| formula | space group | case | functional | remark | result |
|---|---|---|---|---|---|
| Ru(CH2CHCHCH2)(PhEt) adsorbed on Ru(0001) precovered with 7.5 O per nm² | - | 1.59 nm² cell, PhEt: ethylbenzene | RPBE//rev-vdW-DF2 | the same calculation in rev-vdW-DF2 missed its lab check on clean surfaces; an adsorbate's ring lies on the surface, and has nearly left its metal; an adsorbed state may be short-lived; a bond is so stretched that an adsorbate may be little more than its pieces | shift in adsorption energy vs. the clean surface (positive if weaker) 1.43 eV |
| ferroelectric orthorhombic hafnium(IV) oxide | - | substitutional nitrogen on the oxygen site, charge +1, at a 3-fold site of O, C1 symmetry | HSE06 at r2SCAN's lattice | - | N–O bond length at the defect 1.511 Å |
| reaction Ni(CH2CHCH2)(Cp)* → Ni(cyclo[CCHCHCHCH])(CH2CHCH2)* + H* on Ni/Si-terminated NiSi(111) precovered with 2.6 N(CH3)2 per nm² | - | 1.16 nm² cell | harmonic transition-state theory on RPBE//rev-vdW-DF2 | the barrier may be too high, as the path starts above the reactants' lowest state; the layer rearranges into a higher form than its reference, and a lower one may exist; any barrier to entering the layer is left out; may be too fast, as any rise to the separated fragments isn't counted | log10 of the reactive sticking probability at 300 °C, assuming no blocking by the layer -26.2 |
| fluorine substituting for oxygen in amorphous indium zinc oxide with In:Zn = 1:2 | - | at an O site originally bonded to Zn at 1.88 Å, In at 2.03 Å, In at 2.05 Å | HSE06 | a learned potential made the glass; not checked against measurements; one site in one model | Fermi level, counted upwards from the conduction band minimum, at which the ion takes two electrons and parts into a neutral O vacancy and a distant ion (charge +1) 0.38 eV |
| h-BN | P63/mmc | B on N's site next to Mg on B's site, at the measured lattice, charge +2, spin 1/2, about Cs symmetry, nucleus: B with 3 N at 1.53 to 1.62 Å, part of the defect and with the most spin | PBEsol on HSE06 geometries | - | ¹¹B isotropic HFCC 138 MHz; ¹¹B anisotropic hyperfine constant b (A∥ = a + 2b) 25.7 MHz; Voronoi atomic spin population ρ 0.387 electrons |
| amorphous In-Ga-Zn-O (In:Ga:Zn = 2:3:1) | - | 11 O atoms (those within 4 Å of the defect) at an O vacancy holding one H (charge +1; as H on metal; the missing O was bonded to 2 In and 1 Ga; nearest metals Ga at 1.9 Å, In at 1.9 Å, In at 2.5 Å, Ga at 2.9 Å and Zn at 3.0 Å) | r2SCAN | not checked against measurements; a learned potential made the glass; without the cell's charged background, about 0.2 eV higher per unit of positive charge | average defect-induced change in the initial-state O 1s binding energy of the same atoms 0.24 eV |
| theta-aluminum(III) oxide | - | defect pair of hydrogen at an interstitial site and substitutional magnesium on the aluminum site, charge 0, C1 symmetry | r2SCAN | - | H–O bond length at the defect 0.987 Å; H...O separation between the hydrogen of the defect and the closest acceptor it points towards 1.785 Å; net integrated spin magnetization 0 μB |
| gaseous As(NHMe)3 | - | name: tris(methylamino)arsine | G0W0@ωB97X-D3(BJ)//ωB97X-D3(BJ) | - | vertical ionization energy from occupied level 1 (counted from the HOMO, degenerate levels as one) 8.4 eV; vertical ionization energy from occupied level 2 (counted from the HOMO, degenerate levels as one) 8.7 eV; vertical ionization energy from occupied level 3 (counted from the HOMO, degenerate levels as one) 9.8 eV; vertical ionization energy from occupied level 4 (counted from the HOMO, degenerate levels as one) 10.6 eV; vertical ionization energy from occupied level 5 (counted from the HOMO, degenerate levels as one) 12.0 eV; vertical ionization energy from occupied level 6 (counted from the HOMO, degenerate levels as one) 12.6 eV |
| amorphous In-Ga-Zn-O (In:Ga:Zn = 5:1:3) | - | O atom (bonded to 3 In and 1 Zn; 2.66 Å from the defect) at interstitial H (charge -1; as a hydroxyl; nearest metals Zn at 2.5 Å, Zn at 2.8 Å, In at 2.8 Å, In at 2.8 Å and Zn at 2.8 Å) | HSE06 on r2SCAN geometries | such values missed their lab check; a learned potential made the glass; it may ionize in a larger cell; metals trap two of the electrons, and in HSE06 such forms are almost never as stable as charge +1; includes a lasting rearrangement of the glass | C_Q (e²qQ/h) of ¹⁷O 3.50 MHz |
| 5-coordinate surface site on α-AlF₃(011̄2) | - | ligand transfer F* + GeCl4 → Cl* + GeFCl3, which hands Cl to a top Al atom (originally bonded to 5 F), 1.92 nm² cell | r2SCAN+rVV10 | not checked against measurements | ΔE_min of the bound states found relative to the separated reactants -1.05 eV |
| (In, Mo) co-doped anatase TiO₂ (2 In_Ti + 1 Mo_Ti in 16 f.u.) | - | lowest arrangement found, stress-free | PBEsol | the same calculation in r2SCAN+rVV10 missed its lab check; the rutile cell can't hold a distortion that may lower it; these methods wrongly put other TiO2 phases below rutile | E − E_rutile -30.2 meV per formula unit |
| (Sr, Nb) co-doped monoclinic HfO₂ (P21/c) with 6.25% Sr and 12.5% Nb on the cation sites | - | stress-free, one quasi-random Hf26Nb4Sr2O64 cell | r2SCAN+rVV10 | not checked against measurements | isotropic aggregate bulk modulus, (KV + KR)/2 174 GPa; Hill average of the shear modulus, μH 96 GPa |